Calculated properties

compound; space group; method; result
HfZrTa2Si2; I4mm; PET-OMAD-S (machine-learned potential); min. optical phonon freq. at Γ (imag. as negative) 107.5 1/cm
tetragonal CaAuSi3; #107; WC; average DOS within approximately ±0.2 eV of the Fermi level 0.258 states/eV per atom